Simulation summary

At the r²SCAN level, the zinc-blende InP (110) surface in #216 (film 4.2 angstroms in thickness) shows a calculated band gap of 2.09 eV. As measured, bulk InP (zincblende, F-43m) has a band gap of 1.41 eV (0 K).